amorphous Ga-Zn oxide (Ga:Zn = 5:1), Ga atom (bonded to 4 O; 3.01 Å from the defect) at interstitial H (charge -1; as H on metal; nearest metals Ga at 1.6 Å, Ga at 2.1 Å, Ga at 2.5 Å, Ga at 3.0 Å and Ga at 3.7 Å) by r²SCAN (remark: not checked against measurements; a learned potential made the glass; usually not the lowest form at this charge; includes a lasting rearrangement of the glass; without the cell's charged background, about 0.2 eV higher per unit of positive charge; with the core hole its sign may differ) -> initial-state Ga 1s binding-energy shift (relative to its element's mean in the defect-free film) -0.48 eV, initial-state Ga 1s binding-energy shift (relative to the same atom without the defect) 0.06 eV
amorphous Ga2O3, Ga atom (bonded to 4 O; 1.92 Å from the defect) at an O vacancy (charge +2; the missing O was bonded to 3 Ga; nearest metals Ga at 1.9 Å, Ga at 2.4 Å, Ga at 2.7 Å, Ga at 3.0 Å and Ga at 3.2 Å) by r²SCAN (remark: not checked against measurements; a learned potential made the glass; without the cell's charged background, about 0.2 eV higher per unit of positive charge; with the core hole its sign may differ) -> initial-state Ga 1s binding-energy shift (relative to its element's mean in the defect-free film) 0.67 eV, initial-state Ga 1s binding-energy shift (relative to the same atom without the defect) 0.53 eV
amorphous InGaZnO_x (In/Ga/Zn molar ratio 2/3/1), Ga atom (bonded to 4 O and 1 H; to 4 O without the defect; 1.69 Å from the defect) at interstitial H (charge -1; as H on metal; nearest metals Zn at 1.6 Å, Ga at 1.7 Å, Ga at 3.2 Å, Ga at 3.5 Å and Zn at 3.6 Å) by r²SCAN (remark: not checked against measurements; a learned potential made the glass; usually not the lowest form at this charge; without the cell's charged background, about 0.2 eV higher per unit of positive charge; with the core hole its sign may differ) -> initial-state Ga 1s binding-energy shift (relative to its element's mean in the defect-free film) -0.11 eV, initial-state Ga 1s binding-energy shift (relative to the same atom without the defect) -0.37 eV
gallium zinc oxide (amorphous, 2 Ga per 1 Zn), Ga atom (bonded to 4 O; 3.26 Å from the defect) at an O vacancy (charge +2; the missing O was bonded to 3 Ga; nearest metals Ga at 2.7 Å, Ga at 2.7 Å, Ga at 3.3 Å, Zn at 3.3 Å and Ga at 3.3 Å) by r²SCAN (remark: not checked against measurements; a learned potential made the glass; without the cell's charged background, about 0.2 eV higher per unit of positive charge; with the core hole its sign may differ) -> initial-state Ga 1s binding-energy shift (relative to its element's mean in the defect-free film) -0.10 eV, initial-state Ga 1s binding-energy shift (relative to the same atom without the defect) -0.14 eV
amorphous In-Ga oxide (In:Ga = 1:5), Ga atom (bonded to 4 O; to 5 O without the defect; 2.05 Å from the defect) at an O vacancy (charge +2; the missing O was bonded to 3 Ga; nearest metals Ga at 1.8 Å, Ga at 2.0 Å, Ga at 2.3 Å, Ga at 2.5 Å and Ga at 3.2 Å) by r²SCAN (remark: not checked against measurements; a learned potential made the glass; includes a lasting rearrangement of the glass; without the cell's charged background, about 0.2 eV higher per unit of positive charge; with the core hole its sign may differ) -> initial-state Ga 1s binding-energy shift (relative to its element's mean in the defect-free film) 0.29 eV, initial-state Ga 1s binding-energy shift (relative to the same atom without the defect) 0.54 eV
amorphous In-Ga oxide (In:Ga = 1:2), Ga atom (with a share of the trapped electrons; neighbours O at 1.84 and 2.07 Å; nearest metal In at 2.75 Å; 0.8 Å from the defect) at an O vacancy with one H 2.7 Å away (charge -1; as H on metal; the missing O was bonded to 1 In and 2 Ga; the metals nearest to the vacant site are Ga at 0.8 Å, In at 2.3 Å, Ga at 2.8 Å, Ga at 3.2 Å and Ga at 3.5 Å) by r²SCAN (remark: not checked against measurements; a learned potential made the glass; metals trap two of the electrons, and in HSE06 such forms are almost never as stable as charge +1; without the cell's charged background, about 0.2 eV higher per unit of positive charge; with the core hole its sign may differ) -> initial-state Ga 1s binding-energy shift (relative to its element's mean in the defect-free film) 0.14 eV, initial-state Ga 1s binding-energy shift (relative to the same atom without the defect) 0.11 eV